r2SCAN+rVV10 predicts that a surface Ti atom (bonded to 5 O, and to Cl of the adsorbate; 1.6 Å below the adsorbate-free surface's top heavy atom; one of 2 alike) beside intact adsorbed SiCl4 on hydroxylated anatase TiO2(001), with 4.7 terminal OH per nm² (coverage 0.78 per nm²) (remark: the real surface's full reconstruction is left out) has a distance from Ti to its nearest bonded O neighbour of 1.77 Å, a largest bond length d(Ti–O) of 2.14 Å and a Ti–Cl bond length to the adsorbate of 2.48 Å.